First-principles data

Crystal & System & Theory & Remark & Result \\
\hline
V_O close to the interface of SiO2 with unstrained Si0.5Ge0.5(001) & 3.1 Å into the amorphous SiO2 from interface 1, at a site bonded to 2 Si & HSE & one site in one model; one charge is only metastable; not converged with the cell's size; this method missed its lab check & transition level above valence band of amorphous SiO2 (+2/0) 2.65 eV; transition level below conduction band of amorphous SiO2 (+2/0) 4.82 eV \\
C at an interstitial site near the interface between (11-20)-oriented 4H-SiC and its SiO2 overlayer & 2.5 Å into the amorphous SiO2 from interface 2, bonded to 2 O + 1 Si at charge +2, bonded to 2 O + 1 Si at charge -2 & HSE & one site in one model; includes a wider rearrangement of the stack; its rebonding leaves an atom further out short of a bond; this method missed its lab check & transition level above valence band of amorphous SiO2 (-1/-2) 5.28 eV; transition level below conduction band of amorphous SiO2 (-1/-2) 2.19 eV \\
a Si vacancy near the interface of SiO2 on relaxed Si0.75Ge0.25(001) & 7.9 Å into the Si0.75Ge0.25 from interface 1, at a site bonded to 1 Ge + 3 Si & HSE & one site in one model; the defect moves or rebonds away from this site; this method missed its lab check & transition level above valence band of amorphous SiO2 (-1/-2) 4.88 eV; transition level below conduction band of amorphous SiO2 (-1/-2) 2.59 eV \\